| compound | space group | system | functional | result |
|---|---|---|---|---|
| zinc hafnium nitride (ZnHfN2) | R-3m, #166 | - | r²SCAN | formation energy -1.1 eV/atom |
| Ca2SnGeTe4 | Cmmm | - | HSE | calculated least direct gap 0.81 eV |
| Sc-Cu-Be compound ScCuBe4 | Cmmm, #65 | - | r²SCAN | resistivity at 300 K of a square wire 8 nm wide in r2SCAN 16.0 μΩ cm |
| CoAu2AlO4 | P-3m1 | carriers: holes | PBEsol, with HSE06's band energies | acoustic phonons' share of the holes' resistance, to the nearest 5% 5 %; holes' density-of-states mass on HSE06's bands 2.13 mₑ |
| VO2 | P4/nmm | - | r2SCAN+D4 | shear modulus 57 GPa; Young's modulus 147 GPa |
| 2H-WTe2 | - | - | Boltzmann equation in r2SCAN+rVV10 | share of the lattice thermal conductivity that is tunnelling between modes at 300 K by the Boltzmann equation in r2SCAN 0.15 %; ratio of the best direction's lattice thermal conductivity to the worst's at 300 K by the Boltzmann equation in r2SCAN 11.08; lattice thermal conductivity in its worst direction at 300 K by the Boltzmann equation in r2SCAN 2.36 W/(m K); mean width of the phonons, as a share of their frequency, at 300 K by the Boltzmann equation in r2SCAN 0.33 %; mean lattice thermal conductivity in r2SCAN (with dispersion forces for layers and chains) at 300 K 18.2 W/(m K) |
| Ta-Nb-Al compound TaNb6Al | R-3m, #166 | (02-21) face | r²SCAN | surface energy 2.5 J/m2 |
| thorium vanadium nitride (ThVN3) | R3c, #161 | temperature: 300 | r²SCAN | lattice thermal conductivity in its best direction at 300 K by the Boltzmann equation in r2SCAN 5.17 W/(m K); mean lattice thermal conductivity with one isotope of each element at 300 K by the Boltzmann equation in r2SCAN 5.09 W/(m K); share of the heat-carrying phonons' scattering that is by four-phonon collisions at 300 K by the Boltzmann equation in r2SCAN 5.6 %; free path beyond which half of the heat is carried at 300 K by the Boltzmann equation in r2SCAN 26.5 nm; lattice thermal conductivity along a at 300 K by the Boltzmann equation in r2SCAN 5.04 W/(m K); lattice thermal conductivity along b at 300 K by the Boltzmann equation in r2SCAN 5.04 W/(m K) |